First-principles data

Compound & Case & Theory & Remark & Adsorption energy (negative if bound) [eV] \\
\hline
SiMe3(NHSiMe3) adsorbed on bare α-quartz SiO2(0001), closed by siloxane bridges & coverage 0.70 per nm², intact & RPBE-D3//r2SCAN+rVV10 & not checked against measurements & -0.56 \\